Calculations on Na6MoN4 in P63mc, #186 with r2SCAN yield an average Bader charge of Na of 0.82 e, an average Bader charge of Mo of 2.01 e and an average Bader charge of N of -1.73 e.

Calculations on Ca3Si9B36C in R3m, #160 with r2SCAN yield a Si 3p electron count per atom (filled states) of 2.7, a DOS-weighted average of E − E_VBM over occupied Si 3p states of -3.01 eV, a B 2p electron count per atom (filled states) of 2.4, a C 2p electron count per atom (filled states) of 3.5 and a DOS-weighted average of E − E_VBM over occupied C 2p states of -3.45 eV.

Calculations on Ta2NbAl2 in P4/mbm, #127 with r2SCAN yield a spectral reflectance R(λ) at 450 nm of 49 %, a spectral reflectance R(λ) at 550 nm of 49 %, a spectral reflectance R(λ) at 633 nm of 48 % and a spectral reflectance R(λ) at 650 nm of 49 %.

With r2SCAN+rVV10, we obtain for CsHgRuBr6 in C2, #5 a local magnetic moment on Ru of 0.75 Bohr magnetons.

With r2SCAN, we obtain for BaIn2Sn3 in C2/m a Ba-site V_zz of 2.79 ×10²¹ V/m², a η of the EFG at Ba of 0.88, a Ba NQCC (absolute value) of 15.9 MHz and a highest nuclear quadrupole resonance frequency of barium of 8.93 MHz.

Calculations on C18H14ClN3O3 in P-1, #2 with r2SCAN+rVV10 yield a Cl-site V_zz of 34.6 ×10²¹ V/m², a η of the EFG at Cl of 0.06, a Cl NQCC (absolute value) of 68.4 MHz and a highest nuclear quadrupole resonance frequency of chlorine of 34.2 MHz.

Calculations on V5W11 in P4/mmm, #123 with r2SCAN yield an electronic density of states N(E_F) with SO coupling of 0.41 per eV per atom and a SOC-corrected cohesive energy of 6.75 eV atom⁻¹.

With r2SCAN+U, we obtain for CsFe(CO3)2 in R-3 a density of states effective mass for electrons of 13 mₑ, a N_c at room temperature of 1.2e+21 per cm³, a CB1–CB2 separation within the CBM spin channel of 0.04 eV, a m_h* of 5.2 mₑ, a hole DOS mass m_dh of 7.2 mₑ and an effective density of states in the valence band at room temperature of 4.8e+20 per cm³.

Calculations on LaY2HfN4 in P2/m, #10 with r2SCAN yield a La 5d electron count per atom (filled states) of 1.6, a normalized first moment of the occupied La 5d projected density of states about E_F of -3.52 eV, a La 4f electron count per atom (filled states) of 0.2, a normalized first moment of the occupied La 4f projected density of states about E_F of -2.81 eV, an Y 4d electron count per atom (filled states) of 1.5 and a normalized first moment of the occupied Y 4d projected density of states about E_F of -3.33 eV.

With HSE06, we obtain for RaYF5 in C2/c, #15 a calculated E_g^dir of 9.14 eV, a bandgap calculated with spin–orbit coupling (SOC) of 9.04 eV and a calculated E_g^dir (with SOC) of 9.06 eV.

Calculations on La3InSe6 in Cmc21, #36 with r2SCAN+rVV10 yield a G-modulus of 21.5 GPa, a Young's modulus of 56.6 GPa, a Poisson coefficient of 0.32, a ρ of 5.56 g cm⁻³, an inverse volume compressibility of 51.5 GPa and an A_U of 0.27.

With r2SCAN, we obtain for Ta2CoIr5 in Amm2 a d_NN(Ir–Ir) of 2.67 Å, a first-neighbor distance r(Co–Ir) of 2.69 Å and a first-neighbor distance r(Ta–Ir) of 2.70 Å.

With r2SCAN, we obtain for LuNiPb in P-62m, #189 a Re(ε) at 633 nm of 0.76 and an absorptive part ε_2 of the complex permittivity for 633 nm light of 21.

With r2SCAN, we obtain for Na3Sc3ZrSe8 in R-3m a density of states effective mass for electrons of 1.2 mₑ, a N_c at room temperature of 3.3e+19 per cm³, an energy difference between the first and second conduction bands of 0.02 eV, a m_h* of 0.56 mₑ, a hole DOS mass m_dh of 1.5 mₑ and an effective density of states in the valence band at room temperature of 4.4e+19 per cm³.

With r2SCAN+U, we obtain for SrUO3 in Pnma, #62 a local magnetic moment on U of 1.66 Bohr magnetons.

With r2SCAN, we obtain for silver(I) hexafluoroantimonate in R-3, #148 a conduction-band effective mass of 0.64 mₑ.